With HSE06 hybrid DFT, we obtain for an Al vacancy near the interface of pseudomorphic Al0.25Ga0.75N on GaN(0001) (3.5 Å into the Al0.25Ga0.75N from interface 2, the N face, (000-1), of GaN against Al0.25Ga0.75N, at a site bonded to 4 N) (remark: one site in one model; a metastable level; a broken-symmetry spin state; this method missed its lab check) a defect transition level above the valence band of GaN for charge +1 → 0, without lattice relaxation after the transition of 1.02 eV, an E_relax after vertical transition (+1 → 0) of 0.36 eV, a defect transition level above the valence band of GaN for charge 0 → +1, without lattice relaxation after the transition of 0.31 eV, an E_relax after vertical transition (0 → +1) of 0.35 eV and a mass-weighted atomic displacement on charge capture or emission, ΔQ (+1/0) of 1.6 amu^½ Å.

Calculations on an Al vacancy near the interface of pseudomorphic Al0.5Ga0.5N on GaN(0001) (1.6 Å into the Al0.5Ga0.5N from interface 1, the Ga face, (0001), of GaN against Al0.5Ga0.5N, at a site bonded to 4 N) with HSE06 hybrid DFT (remark: one site in one model; one charge is only metastable; the defect moves or rebonds away from this site; this method missed its lab check) yield a defect transition level above the valence band of GaN for charge +4 → +3, without lattice relaxation after the transition of 0.71 eV, an E_relax after vertical transition (+4 → +3) of 0.73 eV and a mass-weighted atomic displacement on charge capture or emission, ΔQ (+4/+3) of 1.9 amu^½ Å.